At the HSE06 level, a defect pair of lanthanum on the hafnium site and fluorine on the oxygen site in ferroelectric orthorhombic HfO2 (remark: the host may rearrange around F_O–La_Hf(+2); the host may rearrange around La_Hf(+2)) shows a pair binding energy (isolated defects minus complex) for Fermi level at the host's own trapped hole's level of 0.02 eV.